Simulation summary

In_Zn at the 180° domain wall parallel to (213̄0) in hexagonal wurtzite ZnO, IDB*, kink density 1 per 2.5 cells, wall displacement via kink migration, charge +1, wall coverage one defect per 89 Å² / PBEsol on r2SCAN+rVV10 geometries (remark: not checked against measurements; uncorrected for its images' field, which can attract the wall) / binding energy to the wall (positive if they attract): 0.026 eV / size of its energy difference between the two domains: 0.000 eV
substitutional La on the Hf site with a paired O vacancy at the 180° domain boundary on the (100) plane in polar Pca2₁ HfO₂, opposite tetragonal pattern on the two sides of the wall, polar layers matched, in the +1 charge state, at (0, 0, 0) plus (-0.25, -0.25, 0.25) of the non-polar parent cell, 3-fold O position, 51 Å² wall area per defect / r2SCAN+rVV10 (remark: not checked against measurements; the wall slides freely from some places; the wall is held partway through a step, so it depends on the defects' spacing; uncorrected for its images' field, which can attract the wall) / binding energy to the wall (positive if they attract): 1.074 eV